Computed values

Ca2Zr3O8 [Pm], non-spin-polarized | r²SCAN | enthalpy of formation: -3.6 eV per atom
GdMgCu4 [F-43m] | r²SCAN | enthalpy of formation: -0.2 eV per atom
Pa2Re [R-3m] | optB86b-vdW | enthalpy of formation: 0.2 eV per atom
MoO2(OH) [Ama2] | r2SCAN+rVV10 | enthalpy of formation: -1.7 eV per atom
RbBaVSe4 [P21/m] | GGA-PBE | enthalpy of formation: -1.3 eV per atom
PbSnS3 [Pnma] | GGA-PBE | enthalpy of formation: -0.4 eV per atom
Ac2NiTcO6 [P21/c] | r2SCAN+U | enthalpy of formation: -2.7 eV per atom
Mn8CoGa [Pmn21] | r²SCAN | enthalpy of formation: -0.1 eV per atom
ABW-type RbAlSiO4 | r²SCAN | enthalpy of formation: -3.0 eV per atom
ZnInGaS4 [P63mc] | r2SCAN+rVV10 | enthalpy of formation: -0.8 eV per atom
Ca2Mg3In [P63/mmc] | r²SCAN | enthalpy of formation: -0.3 eV per atom
Ti4Be3Si3 [P21/m] | r²SCAN | enthalpy of formation: -0.6 eV per atom